HSE06 hybrid DFT run on In3Al2P3As2 (Imm2) finished: lowest q = 0 optical phonon frequency ν_opt (minus sign if imaginary) = 50.26 cm⁻¹
PET-MAD-S 1.6 (machine-learned potential) run on rhombohedral CSiTa₂ (R-3m, #166) finished: lowest q = 0 optical phonon frequency ν_opt (minus sign if imaginary) = 125.0 cm⁻¹